Simulation summary

crystal & symmetry & method & Bader volume averaged over Zr sites [Å3] & Bader volume averaged over Co sites [Å3] & Bader volume averaged over Zn sites [Å3] \\
\hline
ZrCo6Zn5 & Cmmm, orthorhombic & r²SCAN & 12.6 & 13.1 & 12.2 \\